{"formula": "N2TeZr2", "sg": "P6_3/mmc", "case": "under 5 GPa", "xc": "r²SCAN", "lattice constant a [Å]": 3.668, "unit-cell parameter c [Å]": 13.90, "density [g cm⁻³]": 6.931, "nearest-neighbor distance averaged over all atoms [Å]": 2.334, "distance from tellurium to the closest atom in its first coordination shell [Å]": 3.053, "longest Te bond length in the first coordination shell [Å]": 3.668}
{"formula": "Au2InSb", "sg": "Pmmm", "xc": "GGA-PBEsol", "lattice constant a [Å]": 3.931, "cell parameter along the b axis [Å]": 4.014, "unit-cell parameter c [Å]": 5.677, "density [g cm⁻³]": 11.69, "nearest-neighbor distance averaged over all atoms [Å]": 2.809}
{"formula": "As2F2O6Zr", "sg": "P-3m1", "case": "under 2 GPa", "xc": "HSE06+D3", "lattice constant a [Å]": 5.700, "density [g cm⁻³]": 4.089, "nearest-neighbor distance averaged over all atoms [Å]": 1.697, "distance from fluorine to the closest atom in its first coordination shell [Å]": 1.706, "longest F bond length in the first coordination shell [Å]": 1.706}
{"formula": "CdS4SeZn4", "sg": "R3m", "xc": "r²SCAN", "lattice constant a [Å]": 3.891, "unit-cell parameter c [Å]": 48.54, "density [g cm⁻³]": 4.548, "nearest-neighbor distance averaged over all atoms [Å]": 2.370}
{"formula": "LaNiPdZn", "sg": "R3m", "xc": "r²SCAN", "lattice constant a [Å]": 4.285, "unit-cell parameter c [Å]": 14.55, "density [g cm⁻³]": 7.952, "nearest-neighbor distance averaged over all atoms [Å]": 2.622}
{"formula": "high-temperature tetragonal NbO5P", "xc": "HSE", "lattice constant a [Å]": 6.421, "unit-cell parameter c [Å]": 4.151, "density [g cm⁻³]": 3.956, "nearest-neighbor distance averaged over all atoms [Å]": 1.585, "distance from niobium to the closest atom in its first coordination shell [Å]": 1.734, "longest Nb bond length in the first coordination shell [Å]": 1.980}
{"formula": "Ba3In2O5Se", "sg": "P4/mmm", "xc": "HSE", "lattice constant a [Å]": 4.211, "unit-cell parameter c [Å]": 11.73, "density [g cm⁻³]": 6.391, "nearest-neighbor distance averaged over all atoms [Å]": 2.416}
{"formula": "Ba2Cu2SSeTe", "sg": "Cm", "case": "(001) plane strained biaxially by +1%", "xc": "HSE", "lattice constant a [Å]": 12.79, "cell parameter along the b axis [Å]": 4.340, "unit-cell parameter c [Å]": 7.917, "density [g cm⁻³]": 5.712, "nearest-neighbor distance averaged over all atoms [Å]": 2.639, "distance from barium to the closest atom in its first coordination shell [Å]": 3.010}